HSE06 predicts that a (10-10) slab of ScZr8 (#191) (film thickness 22.3 Å) has a work function of 4.3 eV.
PBEsol gives a (100) slab of Fe2CoPdNi2 (#12) (film thickness 15.1 Å) a work function of 4.4 eV.
r²SCAN predicts that a (010) slab of Ti3C2N (#71) (film thickness 6.4 Å) has a work function of 3.7 eV.
r²SCAN gives the (110) surface of Nb5Ru (P4/mmm) (9.1 Å film) a work function of 4.4 eV.
r2SCAN+SOC predicts that a (10-10) slab of SrAgCu2Sb2 (#164) (film thickness 3.8 Å) (remark: doubtful) has a work function of 4.2 eV.
HSE06 gives a (001) slab of MgAgCu (#129) (film thickness 10.0 Å) (remark: doubtful) a work function of 3.9 eV.
vdW-DF predicts that a (001) slab of YWN2 (#62) (film thickness 10.4 Å) has a work function of 4.1 eV.
r2SCAN+D3(BJ)-ATM gives the (110) surface of BaAs3 (P21/c) (9.9 Å film) a work function of 3.4 eV.
HSE06 predicts that a (100) slab of PtAuCuIn (#119) (film thickness 9.9 Å) has a work function of 4.3 eV.
BLYP predicts that a (100) slab of Sc3Pd2 (#127) (film thickness 3.6 Å) has a work function of 2.5 eV.
r²SCAN gives a (100) slab of SrRhGe3 (#107) (film thickness 6.6 Å) a work function of 3.8 eV.
PBEsol predicts that a (001) film of TaMo (about 11 Å thick ({110} on the underlying cubic axes)) has a work function of 4.8 eV.